DFT results

hybrid DFT (HSE06) run on alpha-aluminum oxide (space group No. 167), vanadium-on-Al substitution, charge -1, spin 3/2, about C3 symmetry, nucleus: Al with 6 O at 1.80 to 2.00 Å, 3.23 Å from the atom with the most spin, mean of 3 alike (remark: the isotropic part lacks core polarization) finished: smallest-magnitude principal value of the ²⁷Al hyperfine tensor = 2.90 MHz, intermediate-magnitude principal value of the ²⁷Al hyperfine tensor = 3.10 MHz, aluminum-27 A-tensor principal value with the largest magnitude = 4.82 MHz
hybrid DFT (HSE06) run on 2H-aluminum nitride, point defect Ca_Al, charge 0, spin 1/2, about Cs symmetry, nucleus: Al with 4 N at 1.86 to 1.94 Å, 1.94 Å from the atom with the most spin (remark: the isotropic part lacks core polarization) finished: smallest-magnitude principal value of the ²⁷Al hyperfine tensor = -19.7 MHz, intermediate-magnitude principal value of the ²⁷Al hyperfine tensor = -22.1 MHz, aluminum-27 A-tensor principal value with the largest magnitude = -23.0 MHz